{"compound": "ordered PtSe₁.₂Te₀.₈", "space_group": "P3m1", "system": "sulfur-for-selenium substitution (site 4 of 6), sublattice concentration 1/18", "method": "r2SCAN+D3(BJ)-ATM", "density of states N(E) averaged over approximately E_F ± 0.4 eV [states/eV per atom]": 0.301}
{"compound": "Cd₄NaAs₃", "space_group": "R3̄m", "system": "bismuth-for-cadmium substitution (4-fold site), sublattice concentration 1/16", "method": "PBEsol", "density of states N(E) averaged over approximately E_F ± 0.4 eV [states/eV per atom]": 0.152}
{"compound": "ordered Mg₀.₁₂₅Cd₀.₁₂₅Hg₀.₇₅S", "space_group": "P4̄2m", "system": "bromine-for-sulfur substitution (next to 1 Cd and 3 Hg), sublattice concentration 1/16", "method": "SG4", "remark": "doubtful: it includes the strain energy of another functional's geometry", "substitutional energy [eV]": -0.03}
{"compound": "NiFe₂Te₂", "system": "vanadium-for-iron substitution in a sheet, sublattice concentration 1/8", "method": "r2SCAN", "remark": "doubtful", "density of states N(E) averaged over approximately E_F ± 0.4 eV [states/eV per atom]": 0.563, "spin polarization near E_F [%]": -36.93, "total magnetic moment per cell [μB]": 22.76, "largest single-site spin moment (m_max) [μB]": 3.148}
{"compound": "ordered Sn₀.₃₇₅Ge₀.₆₂₅", "space_group": "Fmm2", "system": "silicon-for-germanium substitution (site 2 of 3), sublattice concentration 1/20", "method": "r2SCAN+SOC", "density of states N(E) averaged over approximately E_F ± 0.4 eV [states/eV per atom]": 0.059}
{"compound": "ZnAuCsTe₂", "space_group": "C2/m", "system": "gallium-for-zinc substitution, sublattice concentration 1/6", "method": "HSE06", "computed largest energy gap near the Fermi level [eV]": 1.253, "computed HOMO-LUMO energy gap ΔE_HL [eV]": 0.000}
{"compound": "OsHCl₆", "space_group": "C2/m", "system": "technetium-for-osmium substitution, sublattice concentration 1/4", "method": "HSE06", "remark": "doubtful", "computed largest energy gap near the Fermi level [eV]": 0.979}
{"compound": "TaTi3V6W2", "space_group": "R3m", "method": "r2SCAN", "density of states N(E) averaged over approximately E_F ± 0.4 eV [states/eV per atom]": 1.518, "excess enthalpy over a mechanical mixture of R3̄m Ta₂V₃W and R3̄m Ti₂V₃W [meV atom⁻¹]": 2.793}
{"compound": "Ta₂S", "system": "sheet", "method": "PET-OMat-S+D3(BJ) (machine-learned potential)", "ΔE_f [eV/atom]": -0.54}
{"compound": "ZrRu3C", "space_group": "Pm-3m", "system": "Ta substituting for Zr, 1 in 8", "method": "r2SCAN-L", "remark": "doubtful: it includes the strain energy of another functional's geometry", "substitutional energy [eV]": 0.96}
{"compound": "ZnCd₅S₃Se₃", "space_group": "P3m1", "system": "neutral cadmium vacancy (site 1 of 5), 36-atom host supercell, chemical potentials taken from the elemental phases", "method": "LDA", "remark": "doubtful: it includes the strain energy of another functional's geometry", "E_form [eV]": 3.89}
{"compound": "tetragonal MoSrO₄", "system": "titanium-for-strontium substitution, sublattice concentration 1/8", "method": "vdW-DF-cx", "total magnetic moment per cell [μB]": 2, "largest single-site spin moment (m_max) [μB]": 1.580}
{"compound": "B3P2As", "space_group": "P3m1", "system": "(11-20) surface, 6.5 Å film", "method": "r2SCAN", "⟨d_NN⟩ [Å]": 1.931, "distance between the top and bottom atomic planes of the slab [Å]": 5.487, "shortest interatomic contact [Å]": 1.889}
{"compound": "UPTe", "space_group": "I4/mmm", "system": "neutral tellurium-on-phosphorus antisite defect, 30-atom host supercell, chemical potentials taken from the elemental phases", "method": "rVV10", "remark": "doubtful: it includes the strain energy of another functional's geometry", "E_form [eV]": 0.89}
{"compound": "TaIr", "space_group": "I41/amd", "method": "PET-OMat-S (machine-learned potential)", "remark": "without LO-TO splitting", "top zone-centre optical mode [1/cm]": 196}
{"compound": "GaS", "space_group": "C2/m", "system": "sheet, 3L", "method": "r2SCAN+D3(BJ)", "VBM depth below vacuum [eV]": 5.98, "expt.": "GaS (P63/mmc): ionisation energy = 6.5 eV"}
{"compound": "SrHgSn", "space_group": "P63mc", "method": "HSE03", "computed VBM–CBM gap [eV]": 0.00}
{"compound": "NiCoFe₃Mn", "space_group": "P4mm", "system": "(110) surface, film 3.5 angstroms in thickness", "method": "HSE06", "density of states N(E) averaged over approximately E_F ± 0.2 eV [states/eV per atom]": 0.297, "largest single-site spin moment (m_max) [μB]": 4.100}
{"compound": "PtSrO₃", "space_group": "R3̄", "system": "(112̄0) surface, film 5.5 angstroms in thickness", "method": "HSE06", "VBM depth below vacuum [eV]": 5.18}
{"compound": "Ta₂Y₂C₃", "space_group": "C2/m", "system": "(001) surface, film 16.3 angstroms in thickness", "method": "PBEsol", "E_surf [J m⁻²]": 1.98}
{"compound": "ScGe2", "space_group": "Fddd", "method": "PBEsol", "density of states N(E) averaged over approximately E_F ± 0.4 eV [states/eV per atom]": 0.420}
{"compound": "InNi₂Sc₂", "space_group": "P4/mbm", "method": "LDA", "computed VBM–CBM gap [eV]": 0.00}
{"compound": "In₂GeSTe₂", "space_group": "P3m1", "method": "HSE06", "density of states N(E) averaged over approximately E_F ± 0.2 eV [states/eV per atom]": 0.385}
{"compound": "MnIr4Ga3", "space_group": "I4/mmm", "system": "Mg substituting for Mn, 1 in 4", "method": "r2SCAN", "substitutional energy [eV]": -0.27}
{"compound": "Sn₆AuPdSb₂", "space_group": "C2", "method": "PBEsol", "bulk modulus [GPa]": 67}
{"compound": "BaGeAs", "space_group": "P6̄m2", "system": "(112̄0) surface, film 18.3 angstroms in thickness", "method": "MACE-MPA-0 (machine-learned potential)", "E_surf [J m⁻²]": 0.36}
{"compound": "Ga₅Ti₃", "space_group": "Pmmm", "system": "neutral gallium vacancy (site 1 of 4), 32-atom simulation cell", "method": "r2SCAN", "density of states N(E) averaged over approximately E_F ± 0.4 eV [states/eV per atom]": 0.526}
{"compound": "VTi₂Si₂Ge", "space_group": "Cmmm", "system": "(010) surface, film 12.8 angstroms in thickness", "method": "HSE06", "remark": "doubtful: it includes the strain energy of another functional's geometry", "E_surf [J m⁻²]": 1.12}
{"compound": "Pb₃S₂Te", "space_group": "C2/c", "method": "r2SCAN", "ΔE_f [eV/atom]": -0.59}
{"compound": "SnTaK₂O₆", "space_group": "Fm3̄m", "system": "germanium-for-tin substitution, sublattice concentration 1/4", "method": "PET-MAD-S 1.6 (machine-learned potential)", "substitutional energy [eV]": 0.82}
{"compound": "LuLi₂KSb₂", "space_group": "P3̄m1", "method": "PET-OMAD-S (machine-learned potential)", "ΔE_f [eV/atom]": -0.70}
{"compound": "LaAg2Zn2", "space_group": "I4/mmm", "method": "v2-sregTM", "density of states N(E) averaged over approximately E_F ± 0.2 eV [states/eV per atom]": 0.754}